{"formula": "fluorine interstitial near the heterointerface of an amorphous Al2O3 film on amorphous InGaZnO4", "case": "6.3 Å into the amorphous InGaZnO4 from interface 2, bonded to 2 In at charge +1, bonded to 2 In + 1 Zn at charge -1", "xc": "TASK", "remark": "one site in one model; a metastable level in HSE06; involves a charge at which the stack's own anions bond to each other; the same calculation in HSE06 missed its lab check", "thermodynamic charge-state transition energy (+1/0) measured from the valence band top of amorphous InGaZnO4 [eV]": 0.75}
{"formula": "Zn on Si's site near the interface of amorphous SiO2 on amorphous InGaZnO4", "case": "2.1 Å into the amorphous SiO2 from interface 2, at a site bonded to 4 O", "xc": "HSE06", "remark": "one site in one model; one charge is only metastable; includes a wider rearrangement of the stack; involves a charge at which the stack's own anions bond to each other; not converged with the cell's size; this method missed its lab check", "thermodynamic charge-state transition energy (+1/0) measured from the valence band top of amorphous InGaZnO4 [eV]": -0.81, "Ec − E(+1/0), amorphous InGaZnO4 [eV]": 3.43, "thermodynamic charge-state transition energy (+1/0) measured from the valence band top of amorphous SiO2 [eV]": 0.21, "Ec − E(+1/0), amorphous SiO2 [eV]": 7.26}
{"formula": "Al on Ga's site with added F near the interface of amorphous HfO2 on amorphous InGaZnO4", "case": "1.0 Å into the amorphous InGaZnO4 from interface 1", "xc": "TASK", "remark": "one site in one model; a metastable level in HSE06; the glass itself may hold the carrier; the passivant doesn't stay bonded at the defect; includes a wider rearrangement of the stack; the same calculation in HSE06 missed its lab check", "thermodynamic charge-state transition energy (0/-1) measured from the valence band top of amorphous InGaZnO4 [eV]": 0.88}